Computed values

We ran LAK on r2SCAN geometries on a Ga atom (bonded to 5 O at 1.88 to 1.95 Å) in amorphous Ga-Zn-O with Ga:Zn = 5:1 (quenched sample no. 2, free of defects) (remark: such values missed their lab check; a learned potential made the glass) and found that its gallium-71 quadrupolar coupling C_Q is 17.4 MHz.
When a Ga atom (bonded to 4 O at 1.80 to 1.85 Å) (the lower in coupling of 2 such) in amorphous Ga2O3 (defect-free, quenched sample 4) is calculated with HSE06 on r2SCAN geometries (remark: such values missed their lab check; a learned potential made the glass), the gallium-71 quadrupolar coupling C_Q is -6.8 MHz.
We ran HSE06 on r2SCAN geometries on a Ga atom (bonded to 4 O at 1.82 to 1.85 Å) in InGaZnO₄ in the amorphous state (quenched sample no. 2, free of defects) (remark: such values missed their lab check; a learned potential made the glass; the sign means little, as η is near 1) and found that its gallium-71 quadrupolar coupling C_Q is 11.6 MHz.
When a Ga atom (bonded to 6 O; 3.78 Å from the defect) at an O vacancy holding one H (charge +1; as H on metal; the missing O was bonded to 2 In and 1 Ga; nearest metals Ga at 1.7 Å, In at 2.1 Å, In at 3.3 Å, In at 3.5 Å and Ga at 3.6 Å) in amorphous indium gallium zinc oxide with an atomic ratio of In:Ga:Zn = 2:3:1 is calculated with HSE06 on r2SCAN geometries (remark: such values missed their lab check; a learned potential made the glass), the gallium-71 quadrupolar coupling C_Q is 5.2 MHz.
When a Ga atom (bonded to 4 O; 3.89 Å from the defect) at an O vacancy (charge 0; the missing O was bonded to 2 In, 1 Ga and 1 Zn; nearest metals Ga at 1.7 Å, In at 2.0 Å, In at 2.2 Å, Zn at 2.2 Å and Zn at 3.1 Å) in amorphous indium gallium zinc oxide with an atomic ratio of In:Ga:Zn = 2:1:1 is calculated with r2SCAN (remark: such values missed their lab check; a learned potential made the glass; it may ionize in a larger cell), the gallium-71 quadrupolar coupling C_Q is -19.9 MHz and the electric field gradient asymmetry parameter is 0.78.
When a Ga atom (bonded to 4 O at 1.82 to 1.88 Å) in amorphous indium gallium zinc oxide with an atomic ratio of In:Ga:Zn = 2:1:2 (quenched sample no. 4, free of defects) is calculated with r2SCAN with semicore states (remark: such values missed their lab check; a learned potential made the glass; the sign means little, as η is near 1), the gallium-71 quadrupolar coupling C_Q is -13.4 MHz.
We ran LAK on r2SCAN geometries on a Ga atom (bonded to 4 O; 3.24 Å from the defect) at an O vacancy holding one H (charge +1; as H on metal; the missing O was bonded to 1 Ga and 3 Zn; nearest metals Zn at 1.7 Å, Zn at 1.8 Å, Zn at 2.6 Å, Ga at 3.2 Å and Ga at 3.2 Å) in amorphous Ga-Zn oxide (Ga:Zn = 1:1) (remark: such values missed their lab check; a learned potential made the glass; includes a lasting rearrangement of the glass) and found that its gallium-71 quadrupolar coupling C_Q is 18.7 MHz.
We ran HSE06 on r2SCAN geometries on a Ga atom (bonded to 5 O; 3.58 Å from the defect) at interstitial H (charge +1; as a hydroxyl; nearest metals In at 2.4 Å, Ga at 2.6 Å, In at 2.7 Å, In at 2.9 Å and Ga at 3.2 Å) in amorphous In-Ga-O with In:Ga = 3:1 (remark: such values missed their lab check; a learned potential made the glass) and found that its gallium-71 quadrupolar coupling C_Q is 12.2 MHz.
When a Ga atom (bonded to 4 O; 3.75 Å from the defect) at an O vacancy holding one H (charge +1; as H on metal; the missing O was bonded to 2 In and 1 Zn; nearest metals In at 1.9 Å, Zn at 2.3 Å, In at 2.6 Å, Ga at 2.9 Å and Ga at 3.3 Å) in amorphous In-Ga-Zn oxide (In:Ga:Zn = 3:2:1) is calculated with r2SCAN (remark: such values missed their lab check; a learned potential made the glass; includes a lasting rearrangement of the glass), the gallium-71 quadrupolar coupling C_Q is 25.9 MHz and the electric field gradient asymmetry parameter is 0.85.
We ran HSE06 on r2SCAN geometries on a Ga atom (bonded to 4 O; 2.39 Å from the defect) at interstitial H (charge -1; as H on metal; nearest metals Ga at 1.6 Å, Ga at 2.4 Å, Zn at 2.4 Å, Ga at 2.8 Å and Zn at 2.9 Å) in amorphous indium gallium zinc oxide with an atomic ratio of In:Ga:Zn = 1:3:2 (remark: such values missed their lab check; a learned potential made the glass; usually not the lowest form at this charge; includes a lasting rearrangement of the glass) and found that its gallium-71 quadrupolar coupling C_Q is 22.5 MHz.
When a Ga atom (bonded to 4 O; 3.51 Å from the defect) at interstitial H (charge +1; as a hydroxyl; nearest metals Ga at 2.3 Å, Zn at 2.6 Å, Ga at 2.9 Å, In at 3.1 Å and Ga at 3.2 Å) in amorphous indium gallium zinc oxide with an atomic ratio of In:Ga:Zn = 2:2:1 is calculated with r2SCAN (remark: such values missed their lab check; a learned potential made the glass; includes a lasting rearrangement of the glass), the gallium-71 quadrupolar coupling C_Q is -16.9 MHz and the electric field gradient asymmetry parameter is 0.66.
We ran LAK on r2SCAN geometries on a Ga atom (bonded to 4 O; 3.53 Å from the defect) at an O vacancy (charge +2; the missing O was bonded to 2 Ga and 1 Zn; nearest metals Zn at 2.2 Å, Ga at 2.3 Å, Ga at 2.6 Å, Zn at 3.3 Å and Zn at 3.5 Å) in amorphous In-Ga-Zn oxide (In:Ga:Zn = 1:2:1) (remark: such values missed their lab check; a learned potential made the glass) and found that its gallium-71 quadrupolar coupling C_Q is -19.3 MHz.
When a Ga atom (neighbours O at 1.82, 1.85 and 1.88 Å; H at 1.59 Å; nearest metal Ga at 2.93 Å; 1.59 Å from the defect) at an O vacancy holding one H (charge +1; as H on metal; the missing O was bonded to 1 In, 1 Ga and 2 Zn; nearest metals Ga at 1.7 Å, In at 2.2 Å, Zn at 2.9 Å, Zn at 3.0 Å and Zn at 3.0 Å) in amorphous indium gallium zinc oxide with an atomic ratio of In:Ga:Zn = 3:1:2 is calculated with HSE06 on r2SCAN geometries (remark: such values missed their lab check; a learned potential made the glass; includes a lasting rearrangement of the glass), the gallium-71 quadrupolar coupling C_Q is 14.3 MHz and the electric field gradient asymmetry parameter is 0.35.
When a Ga atom (bonded to 4 O; 1.69 Å from the defect) at an O vacancy (charge +2; the missing O was bonded to 1 In and 2 Ga; nearest metals Ga at 1.7 Å, Ga at 1.8 Å, In at 2.1 Å, Ga at 3.0 Å and Ga at 3.2 Å) in amorphous In-Ga-O with In:Ga = 1:1 is calculated with LAK on r2SCAN geometries (remark: such values missed their lab check; a learned potential made the glass), the gallium-71 quadrupolar coupling C_Q is 15.3 MHz.
When a Ga atom (bonded to 5 O; to 4 O without the defect; 3.88 Å from the defect) at interstitial H (charge -1; as a hydroxyl; nearest metals In at 2.4 Å, In at 2.5 Å, In at 2.5 Å, In at 2.6 Å and In at 3.1 Å) in amorphous In-Ga-Zn oxide (In:Ga:Zn = 10:1:1) is calculated with LAK on r2SCAN geometries (remark: such values missed their lab check; a learned potential made the glass; it may ionize in a larger cell; metals trap two of the electrons, and in HSE06 such forms are almost never as stable as charge +1; includes a lasting rearrangement of the glass), the gallium-71 quadrupolar coupling C_Q is 19.4 MHz.
When a Ga atom (bonded to 4 O; 3.91 Å from the defect) at interstitial H (charge +1; as a hydroxyl; nearest metals In at 2.5 Å, Zn at 2.5 Å, In at 2.7 Å, In at 2.7 Å and Zn at 2.7 Å) in amorphous In-Ga-Zn oxide (In:Ga:Zn = 1:1:2) is calculated with LAK on r2SCAN geometries (remark: such values missed their lab check; a learned potential made the glass), the gallium-71 quadrupolar coupling C_Q is 24.2 MHz.
We ran r2SCAN with semicore states on a Ga atom (bonded to 5 O at 1.89 to 1.95 Å) in amorphous In-Ga-O with In:Ga = 1:2 (quenched sample no. 1, free of defects) (remark: such values missed their lab check; a learned potential made the glass) and found that its gallium-71 quadrupolar coupling C_Q is 18.4 MHz.
When a Ga atom (neighbours O at 1.87, 1.91, 2.00 and 2.09 Å; H at 1.59 Å; nearest metal Ga at 3.01 Å; 1.59 Å from the defect) at an O vacancy holding two H (charge 0; as two H on metals; the missing O was bonded to 1 In and 3 Ga; nearest metals Ga at 2.1 Å, Ga at 2.1 Å, In at 2.3 Å, Ga at 2.8 Å and In at 3.5 Å) in amorphous In-Ga-O with In:Ga = 1:5 is calculated with r2SCAN (remark: such values missed their lab check; a learned potential made the glass), the gallium-71 quadrupolar coupling C_Q is -26.2 MHz and the electric field gradient asymmetry parameter is 0.11.
When a Ga atom (bonded to 5 O at 1.83 to 2.02 Å) in amorphous indium gallium zinc oxide with an atomic ratio of In:Ga:Zn = 1:4:1 (quenched sample no. 1, free of defects) is calculated with r2SCAN (remark: such values missed their lab check; a learned potential made the glass), the gallium-71 quadrupolar coupling C_Q is -18.7 MHz and the electric field gradient asymmetry parameter is 0.67.
When a Ga atom (bonded to 4 O; 3.82 Å from the defect) at an O vacancy (charge 0; the missing O was bonded to 2 In and 2 Zn; nearest metals In at 1.8 Å, In at 2.2 Å, Zn at 2.4 Å, Zn at 3.0 Å and Zn at 3.4 Å) in amorphous indium gallium zinc oxide with an atomic ratio of In:Ga:Zn = 1:1:4 is calculated with r2SCAN (remark: such values missed their lab check; a learned potential made the glass; it may ionize in a larger cell), the gallium-71 quadrupolar coupling C_Q is -10.3 MHz and the electric field gradient asymmetry parameter is 0.60.